DFT results

N₂H₄(ad) → NH₂NH(ad) + H(ad) on EtCp/Ir(211) (EtCp precoverage 1.6 × 10¹⁴ cm⁻²), cell cross-section 1.82 nm^2
functional: rev-vdW-DF2
remark: this method missed its lab check on clean surfaces' barriers
activation barrier from the adsorbed reactant: 0.57 eV
reverse activation barrier from the separately adsorbed products: 1.28 eV

reaction RhCp(CO)2* → Rh(cyclo[CCHCHCHCH])(CO)2* + H* on Rh(111) precovered with 7.6 CO per nm², cell cross-section 1.57 nm^2
functional: r2SCAN+rVV10//rev-vdW-DF2
remark: the same calculation in rev-vdW-DF2 missed its lab check on clean surfaces' barriers; the slab's lower magnetic state isn't used
activation barrier from the adsorbed reactant: 1.23 eV
energy of the transition state relative to the gas-phase reactant: -2.18 eV
energy of the transition state less that on the clean surface, both relative to the gas: 1.03 eV

SiICH₂CHCH₂_ad → CH₂CHCH₂_ad + SiI_ad on NiSi(010) (Ni/Si-term., b < a < c)
functional: r2SCAN+rVV10//rev-vdW-DF2
remark: the same calculation in rev-vdW-DF2 missed its lab check; the saddle has no imaginary mode on a rigid slab; the barrier may be too low, as DFT didn't follow the whole path
activation barrier from the adsorbed reactant: 1.19 eV

Br-transfer step from adsorbed SiH₂Br₂ to the Mo(321) surface, SiH₂Br₂* → SiH₂Br* + Br*
functional: r2SCAN+rVV10//rev-vdW-DF2
remark: the same calculation in rev-vdW-DF2 missed its lab check; it probably has a faster way to split; the saddle is mainly another motion than the bond's breaking; further bonds break past the saddle
activation barrier from the adsorbed reactant: 0.02 eV
energy of the transition state relative to the gas-phase reactant: -1.12 eV

the reaction Co(CH2CHCH2)(CO)3* → Co(CH2CHCH2)(CO)2* + CO* on Si-terminated CoSi2(111) precovered with 16.1 Si per nm², 1.49 nm² cell
functional: rev-vdW-DF2
remark: this method missed its lab check on clean surfaces' barriers; the barrier may be too high, as the path starts above the reactants' lowest state; only an estimate, as no saddle converged
activation barrier from the adsorbed reactant: 0.90 eV
energy of the transition state relative to the gas-phase reactant: -0.06 eV

reaction Ru(CH2CHCHCH2)(PhEt)* → Ru(CH2CHCCH2)(PhEt)* + H* on Ru(10-15) precovered with 5.9 NH per nm², 1.69 nm² cell, PhEt: ethylbenzene
functional: optB88-vdW//rev-vdW-DF2
remark: the same calculation in rev-vdW-DF2 missed its lab check on clean surfaces' barriers; the layer rearranges into a higher form than its reference, and a lower one may exist; the search may have missed a lower arrangement of the layer
activation barrier from the adsorbed reactant: 1.76 eV
energy of the transition state relative to the gas-phase reactant: -1.19 eV

splitting of surface-bound RhF₆ into surface-bound RhF₅ and F on the Al/Rh-terminated (110) face of RhAl already carrying 15.8 adsorbed rhodium atoms per square nanometer, cell cross-section 1.01 nm^2
functional: r2SCAN+rVV10//rev-vdW-DF2
remark: the same calculation in rev-vdW-DF2 missed its lab check on clean surfaces' barriers; the surface itself rearranges; may include the slab's own magnetism; the program warned about an electronic state
activation barrier from the adsorbed reactant: 0.27 eV

SiHCl₃* dissociation to SiCl₃* + H* on the Ru/Si termination of CsCl-type RuSi(110), Si-precovered at 14.4 nm⁻², cell cross-section 0.97 nm^2
functional: RPBE//rev-vdW-DF2
remark: the reactant is unbound in this method, so this means little
activation barrier from the adsorbed reactant: 1.00 eV

surface reaction cyclo[CH(SiI₂)CHCHCHCH](ads) → cyclo[CH(SiI)CHCHCHCH](ads) + I(ads) on ScSi(010) with Sc/Si termination (cell with c < a < b)
functional: RPBE//rev-vdW-DF2
remark: only an estimate, as no saddle converged
activation barrier from the adsorbed reactant: 0.19 eV

reaction Ru(CH3NC(CH3)NCH2)(Me-amd)(CO)2* → Ru(Me-amd)(CO)2* + CH3NC(CH3)NCH2* on Al/Ru-terminated RuAl(110), Me-amd: N,N'-dimethylacetamidinate
functional: RPBE//rev-vdW-DF2
remark: the barrier may be far too high, as the path may not begin at the reactant's lowest pose
activation barrier from the adsorbed reactant: 0.88 eV

reaction AlH3(N(CH3)3)* → AlH3* + N(CH3)3* on Al/Sc-terminated Al3Sc(111) precovered with 2.5 acac per nm², 2.03 nm² cell, acac: acetylacetonate
functional: optB88-vdW//rev-vdW-DF2
remark: the same calculation in rev-vdW-DF2 missed its lab check on clean surfaces' barriers; it may split as it lands; the barrier may be too high, as the path starts above the reactants' lowest state
activation barrier from the adsorbed reactant: 1.35 eV

the reaction Al(CH3CH(CH2)CH3)(iPr-amd)* → Al(CH3CH(CH2)CH3)* + iPr-amd* on Al/Cu-terminated η2-CuAl(001) (axes b < c < a), iPr-amd: N,N'-diisopropylacetamidinate
functional: r2SCAN+rVV10//rev-vdW-DF2
remark: the same calculation in rev-vdW-DF2 missed its lab check
activation barrier from the adsorbed reactant: 1.09 eV

elementary step Co(CH₂CHCH₂)(CO)₃* + * → Co(CH₂CHCH₂)(CO)₂* + CO* on Co(0001)
functional: r2SCAN+rVV10//rev-vdW-DF2
remark: the same calculation in rev-vdW-DF2 missed its lab check; a ligand is bound by another atom than usual; its magnetic state may differ from rev-vdW-DF2's; it probably has a faster way to split; the saddle is mainly another motion than the bond's breaking
activation barrier from the adsorbed reactant: 0.26 eV

the reaction Ni(iPr-dad)2* → Ni(CH3CH(CH3)NCHCHNC(CH3)CH3)(iPr-dad)* + H* on Ni(111), iPr-dad: 1,4-diisopropyl-1,4-diazabutadiene
functional: RPBE//rev-vdW-DF2
remark: the barrier may be far too high, as the path may not begin at the reactant's lowest pose; the reactant is unbound in this method, so this means little
activation barrier from the adsorbed reactant: 0.92 eV

the reaction Hf(N(CH3)2)3(NH3)(Cp)* → Hf(HN(CH3)2)(N(CH3)2)2(NH2)(Cp)* on Hf/N-terminated HfN(100)
functional: optB88-vdW//rev-vdW-DF2
remark: the same calculation in rev-vdW-DF2 missed its lab check; a much lower path may exist
activation barrier from the adsorbed reactant: 1.83 eV

the reaction Ir(CH2CHCH2)* → Ir(CH2CHCH)* + H* on Si-terminated IrSi(011) (axes b < a < c) precovered with 2.5 Cl per nm², 1.57 nm² cell
functional: RPBE//rev-vdW-DF2
remark: the barrier may be too low, as DFT didn't follow the whole path
activation barrier from the adsorbed reactant: 1.92 eV
reverse activation barrier from the separately adsorbed products: 1.06 eV
energy of the transition state less that on the clean surface, both relative to the gas: 0.21 eV

the reaction SiBr2N(CH3)2* → N(CH3)2* + SiBr2* on Si-terminated HfSi(210) (axes b < c < a)
functional: RPBE//rev-vdW-DF2
remark: a bond is so stretched that an adsorbate may be little more than its pieces; the barrier may be far too high, as the path may not begin at the reactant's lowest pose
activation barrier from the adsorbed reactant: 0.95 eV

HI* → H* + I* on tetragonal MoSi₂(112), Si termination, I precoverage 6.5 nm⁻², cell cross-section 1.24 nm^2
functional: rev-vdW-DF2
remark: this method missed its lab check on clean surfaces' barriers; the surface itself rearranges; the layer has a lower arrangement that the search missed
activation barrier from the adsorbed reactant: 0.31 eV

cleavage of C₂H₅* into C₂H₄* and H* on the Al/Cu-terminated (101) surface of θ-phase CuAl₂
functional: RPBE//rev-vdW-DF2
activation barrier from the adsorbed reactant: 1.42 eV

the reaction Al(N(CH3)2)(acac)* → Al(acac)* + N(CH3)2* on Al-terminated NiAl(100), acac: acetylacetonate
functional: RPBE//rev-vdW-DF2
activation barrier from the adsorbed reactant: 1.13 eV

the reaction Pt(CH3)3(Cp)* → Pt(cyclo[CCHCHCHCH])(CH3)3* + H* on Pt(111)
functional: optB88-vdW//rev-vdW-DF2
remark: the same calculation in rev-vdW-DF2 missed its lab check; the barrier may be too low, as DFT didn't follow the whole path
activation barrier from the adsorbed reactant: 0.52 eV
energy of the transition state relative to the gas-phase reactant: -0.76 eV

surface reaction Nb(CH₃)₃Cl₂(a) → Nb(CH₃)₂Cl₂(a) + CH₃(a) on Si-terminated NbSi₂(101̄2) with H preadsorbed at 9.8 atoms nm⁻², cell cross-section 1.53 nm^2
functional: rev-vdW-DF2
remark: this method missed its lab check on clean surfaces' barriers; the layer rearranges into a higher form than its reference, and a lower one may exist
activation barrier from the adsorbed reactant: 0.19 eV
energy of the transition state relative to the gas-phase reactant: -0.90 eV
energy of the transition state less that on the clean surface, both relative to the gas: 0.66 eV

O-transfer step from adsorbed WO(C₆H₆) to the W(110) surface, WO(C₆H₆)* → W(C₆H₆)* + O*
functional: r2SCAN+rVV10//rev-vdW-DF2
remark: the same calculation in rev-vdW-DF2 missed its lab check; an adsorbate's ring lies on the surface, and has nearly left its metal; the barrier may be far too high, as the path may not begin at the reactant's lowest pose
activation barrier from the adsorbed reactant: 1.09 eV

reaction C6H6* → cyclo[CCHCHCHCHCH]* + H* on Si-terminated Mo5Si3(110)
functional: RPBE//rev-vdW-DF2
remark: the reactant is unbound in this method, so this means little
activation barrier from the adsorbed reactant: 0.48 eV

the reaction Rh(CH2CHCH2)(CO)2* → Rh(CH2CCH2)(CO)2* + H* on Si-terminated MnP-type RhSi(011) (axes b < a < c) precovered with 7.6 Cl per nm², 1.58 nm² cell
functional: rev-vdW-DF2
remark: this method missed its lab check on clean surfaces' barriers; the layer rearranges into a higher form than its reference, and a lower one may exist; the barrier may be too low, as DFT didn't follow the whole path
activation barrier from the adsorbed reactant: 1.09 eV
energy of the transition state relative to the gas-phase reactant: -0.14 eV
energy of the transition state less that on the clean surface, both relative to the gas: 0.87 eV

the reaction Si2H6* → SiH3SiH2* + H* on Ni-terminated δ-Ni2Si(100) (axes b < a < c) precovered with 2.9 PF3 per nm², 1.05 nm² cell
functional: r2SCAN+rVV10//rev-vdW-DF2
remark: the same calculation in rev-vdW-DF2 missed its lab check on clean surfaces' barriers; the layer rearranges into a higher form than its reference, and a lower one may exist; it may split as it lands
activation barrier from the adsorbed reactant: 0.01 eV

the reaction SiCl4* → SiCl3* + Cl* on Si-terminated NiSi2(111) precovered with 15.6 Ni per nm², 1.15 nm² cell
functional: RPBE//rev-vdW-DF2
remark: DFT didn't follow the whole path; the reactant is unbound in this method, so this means little
activation barrier from the adsorbed reactant: 0.26 eV

reaction Ti(cyclo[CCHCHCHCH])* → Ti* + cyclo[CCHCHCHCH]* on Si/Ti-terminated C54-TiSi2(131) (axes a < b < c)
functional: optB88-vdW//rev-vdW-DF2
remark: the same calculation in rev-vdW-DF2 missed its lab check; DFT didn't follow the whole path
activation barrier from the adsorbed reactant: 1.77 eV

cleavage of CH₂C(C)CH₂* into CH₂C(C)CH* + H* on a D0₂₃ ZrAl₃(110) slab terminated by Al
functional: r2SCAN+rVV10//rev-vdW-DF2
remark: the same calculation in rev-vdW-DF2 missed its lab check
activation barrier from the adsorbed reactant: 1.41 eV